DFT results

Crystal  Case  Theory  Remark  Result
O vacancy with added H and F near the interface of nitrided SiO2 on the polar faces of 4H-SiC  interface 1, 4H-SiC(0001) (Si face) against nitrided a-SiO<sub>2</sub>, site 0.9 Å into the SiO<sub>2</sub>  HISS  one site in one model; a metastable level in HSE06; the same calculation in HSE06 missed its lab check  transition level above valence band of 4H-SiC (+2/+1) 1.85 eV; transition level above valence band of 4H-SiC (+1/0) 0.03 eV
bare Ta(110)  C atom (in C3H7O; bonded to H, O and 2 C) of reacted iPrOH (split into C3H7O (on Ta) and H (on Ta)), coverage 0.81 per nm²  RPBE ΔSCF on r2SCAN+rVV10 geometries  not checked against measurements; other products may be lower  core-level C 1s binding-energy shift (relative to C bonded to H, O and 2 C in gaseous iPrOH, after adding the adsorbate-free surface's work function) -1.14 eV